{"compound": "monoclinic ScAg3AsPO8", "space_group": "Cm", "method": "rMS-RPBEl", "remark": "doubtful", "hole effective mass mh* harmonically averaged over directions [m_e]": 6.020}